{"compound": "Ga8 Ru1 Zr2", "space_group": "P4/mmm", "system": "cadmium replacing gallium (site 2 of 3), 1 of 32 replaced", "method": "HSE06", "N(E) within ~0.4 eV of EF [states/eV per atom]": 0.308}
{"compound": "Hf1 N3 Ti2", "space_group": "P4/nmm", "system": "neutral missing nitrogen atom (next to 1 Hf and 5 Ti), 48 atoms per supercell", "method": "HSE12", "N(E) within ~0.4 eV of EF [states/eV per atom]": 0.300}
{"compound": "Ag1 Pd2 Sn2", "space_group": "P3̄m1", "system": "antimony replacing tin, 1 of 12 replaced", "method": "MGGAC", "N(E) within ~0.4 eV of EF [states/eV per atom]": 0.298}
{"compound": "LaAuZn2Si", "space_group": "C2", "system": "Sb substituting for Si, 1 in 5", "method": "r2SCAN", "N(E) within ~0.4 eV of EF [states/eV per atom]": 0.330}
{"compound": "Ta4AlC3", "space_group": "P63/mmc", "system": "P substituting for C (site 2 of 2), 16.7% P", "method": "PBEsol", "N(E) within ~0.4 eV of EF [states/eV per atom]": 0.329}
{"compound": "Nb2 S8 Ta1 W1", "space_group": "Pmm2", "system": "bromine replacing sulfur (next to 1 Nb and 2 Ta), 1 of 16 replaced", "method": "SCAN+rVV10", "N(E) within ~0.4 eV of EF [states/eV per atom]": 0.399}
{"compound": "Al2 Fe1 Mn1", "space_group": "P4/mmm", "method": "r2SCAN", "N(E) within ~0.4 eV of EF [states/eV per atom]": 0.565, "spin polarisation in the vicinity of the Fermi level [%]": -35.78, "largest single-site spin moment (m_max) [μB]": 2.970}
{"compound": "A15 Nb₃Ir", "system": "zirconium replacing iridium, 1 of 8 replaced", "method": "r2SCAN", "N(E) within ~0.4 eV of EF [states/eV per atom]": 0.744}
{"compound": "Al2 C1 In1", "space_group": "P6₃/mmc", "system": "lead replacing indium, 1 of 8 replaced", "method": "r2SCAN", "N(E) within ~0.4 eV of EF [states/eV per atom]": 0.148}
{"compound": "Ir1 Ru2 Sc3", "space_group": "P3̄m1", "method": "MS-PBEl", "N(E) within ~0.4 eV of EF [states/eV per atom]": 0.614}
{"compound": "Sb1 Ti3", "space_group": "I4/mmm", "system": "lead replacing antimony, 1 of 9 replaced", "method": "r2SCAN", "N(E) within ~0.4 eV of EF [states/eV per atom]": 1.001, "spin polarisation in the vicinity of the Fermi level [%]": 10.82, "net spin magnetization integrated over the cell [μB]": 8.004, "largest single-site spin moment (m_max) [μB]": 0.931}
{"compound": "L12 TiCo₃", "method": "LDA", "N(E) within ~0.4 eV of EF [states/eV per atom]": 1.469, "largest single-site spin moment (m_max) [μB]": 0.000}
{"compound": "La1 Ru1 Si2", "space_group": "P2₁/m", "system": "yttrium replacing lanthanum, 1 of 8 replaced", "method": "PBEsol", "N(E) within ~0.4 eV of EF [states/eV per atom]": 0.424}
{"compound": "Sc3Ru4Si", "space_group": "P4/mmm", "system": "neutral Ru-on-Si antisite, 32-atom cell", "method": "r2SCAN", "N(E) within ~0.4 eV of EF [states/eV per atom]": 0.745}
{"compound": "Ta2PtAl3", "space_group": "P63/mmc", "method": "BEEF-vdW", "N(E) within ~0.4 eV of EF [states/eV per atom]": 0.397}
{"compound": "Ga3 Ge1 Sc4", "space_group": "Pmm2", "method": "HISS", "N(E) within ~0.4 eV of EF [states/eV per atom]": 0.513}